Calculated properties

When AlB3N3Sb in Pmm2 is calculated with r²SCAN+D3(BJ), the atomic volume is 13 Å^3/atom.
When Hf1 Mo1 O8 Ti1 W1 in Pmmm (+2% (100) biaxial strain) is calculated with PBE, the unit-cell parameter a is 2.954 angstrom, the cell length b is 6.884 angstrom, the unit-cell parameter c is 7.054 angstrom, the theoretical density is 7.340 g/cm³, the mean nearest-neighbour (NN) spacing is 2.026 angstrom and the minimum first-shell distance around Mo is 2.063 angstrom.
When Ga3N2P in P3m1 (+1.2% biaxial strain in the (0001) plane) is calculated with PET-OMAD-S (machine-learned potential), the strain energy per atom is 3.033 meV atom⁻¹ and the average in-plane stress (tensile positive) is 2.873 GPa.
We ran PBE+D3(BJ) on As1 Bi4 Cl1 Te4 in C2/m (-1% (100) biaxial strain) and found that its strain energy per atom is 1.358 meV atom⁻¹ and its average in-plane stress (tensile positive) is -0.630 GPa.